Simulation summary

- Ga5PAs2Sb2 (space group I-4m2, tetragonal), (1 0 0) surface, film 8.2 angstroms in thickness: r²SCAN surface formation energy 0.62 J/m^2
- Ti4ZnGeC2 (space group P-6m2, hexagonal), (11-20) surface, film 7.6 angstroms in thickness: PET-MAD-S 1.6 (machine-learned potential) surface formation energy 2.43 J/m^2
- NiCu5 (space group P-3m1, trigonal), (10-10) surface, film 6.5 angstroms in thickness: r2SCAN+rVV10 (remark: doubtful: it includes the strain energy of another functional's geometry) surface formation energy 2.21 J/m^2
- W2Cr (space group Cmcm), (001) surface, 10.9 Å film: MS-PBEl (remark: doubtful: it includes the strain energy of another functional's geometry) surface formation energy 3.44 J/m^2
- TiMoC2 (space group R-3m, rhombohedral), (10-10) surface, film 3.5 angstroms in thickness: N12-SX (remark: doubtful: it includes the strain energy of another functional's geometry) surface formation energy 3.09 J/m^2
- V2Pt (space group I4/mmm, tetragonal), (1 0 1) surface, film 12.9 angstroms in thickness: r2SCAN+SOC (remark: doubtful: it includes the strain energy of another functional's geometry) surface formation energy 2.61 J/m^2
- ZnAl (space group P4/mmm, tetragonal), (1 1 0) surface, film 11.9 angstroms in thickness: GGA-PBEsol surface formation energy 1.06 J/m^2
- AuCu (space group I4_1/amd, tetragonal), (1 0 0) surface, film 11.3 angstroms in thickness: GGA-PBEsol surface formation energy 1.46 J/m^2
- RbGaPH (space group P3m1, trigonal), (11-20) surface, film 5.9 angstroms in thickness: r²SCAN surface formation energy 0.43 J/m^2
- CaZn2Sb2 (space group Amm2), (010) surface, 12.9 Å film: GGA-PBEsol surface formation energy 0.56 J/m^2
- MgZrAl (space group P-62m, hexagonal), (10-10) surface, film 6.8 angstroms in thickness: PET-OMat-S (machine-learned potential) surface formation energy 1.41 J/m^2
- Sc5C (space group R-3m, rhombohedral), (11-20) surface, film 8.1 angstroms in thickness: MACE-MPA-0 (machine-learned potential) surface formation energy 1.40 J/m^2
- Pd2AuCu3 (space group P4/mmm, tetragonal), (1 1 0) surface, film 4.3 angstroms in thickness: r²SCAN surface formation energy 1.46 J/m^2
- CdZn2SeTe2 (space group I-4m2, tetragonal), (1 0 0) surface, film 10.7 angstroms in thickness: DFT-LDA (remark: doubtful: it includes the strain energy of another functional's geometry) surface formation energy 0.38 J/m^2
- rhombohedral GaF3, (10-10) surface, film 7.2 angstroms in thickness: r²SCAN (remark: doubtful: two programs disagree under PBEsol) surface formation energy 0.89 J/m^2
- NaLuO2 (space group R-3m, rhombohedral), (10-10) surface, film 3.8 angstroms in thickness: MACE-MPA-0 (machine-learned potential) surface formation energy 1.31 J/m^2
- Nb6CP2 (space group C2/m), (110) surface, 12.7 Å film: r2SCAN+SOC (remark: doubtful: it includes the strain energy of another functional's geometry) surface formation energy 2.72 J/m^2
- InAlAsSb (space group Pmn21), (110) surface, 11.2 Å film: GGA-PBEsol surface formation energy 0.50 J/m^2
- CuGaGe (space group F-43m, cubic), (1 1 0) surface, film 6.1 angstroms in thickness: HSE (remark: doubtful: it includes the strain energy of another functional's geometry) surface formation energy 0.84 J/m^2
- SnSeTe (space group Pnma, orthorhombic), (0 0 1) surface, film 8.8 angstroms in thickness: r²SCAN (remark: doubtful: it includes the strain energy of another functional's geometry) surface formation energy 0.15 J/m^2
- CsGeBiBr6 (space group P312), (11-20) surface, 10.9 Å film: GGA-PBEsol surface formation energy 0.15 J/m^2
- Ta2Ni3Ge (space group P63/mmc), (10-10) surface, 12.6 Å film: SevenNet-l3i5 (machine-learned potential) surface formation energy 2.04 J/m^2
- GaSn2Sb (space group I-42d), (110) surface, 11.2 Å film: GGA-PBEsol surface formation energy 0.60 J/m^2
- Mg2Cd3Te5 (space group Imm2, orthorhombic), (1 0 0) surface, film 4.6 angstroms in thickness: HISS (remark: doubtful: it includes the strain energy of another functional's geometry) surface formation energy 0.26 J/m^2